First-principles data

PET-MAD-S 1.6 (machine-learned potential) predicts that tetragonal GeBi2S2Te2 (space group I-4m2) (remark: without LO-TO splitting) has an ω_max(Γ) of 218 1/cm.
PET-MAD-S 1.6 (machine-learned potential) gives tetragonal KNi2Se2 (space group I4/mmm) (remark: without LO-TO splitting) an ω_max(Γ) of 219 1/cm.
PET-MAD-S 1.6 (machine-learned potential) predicts that monoclinic Cd5Hg3Te8 (space group Cm) (remark: without LO-TO splitting) has an ω_max(Γ) of 151 1/cm.
SevenNet-0 (machine-learned potential) gives Y2PTe2S (space group P-3m1) (remark: doubtful: it relaxed to a cell whose proportions differ from the given one's by over 8%; without LO-TO splitting) an ω_max(Γ) of 245 1/cm.